{"compound": "Hf2InPt2", "space_group": "P4/mbm, no. 127", "method": "DFT-r2SCAN", "In 5p electron count per atom (filled states)": 2.4, "occupied In 5p band center relative to the Fermi level [eV]": -3.28}
{"compound": "chromium antimony triselenide", "space_group": "P21/m, no. 11", "method": "r²SCAN+rVV10", "elastic constant C11 [GPa]": 88.5, "elastic constant C12 [GPa]": 27.9, "elastic constant C13 [GPa]": 17.0, "elastic constant C22 [GPa]": 103, "elastic constant C23 [GPa]": 16.7, "elastic constant C33 [GPa]": 39.4}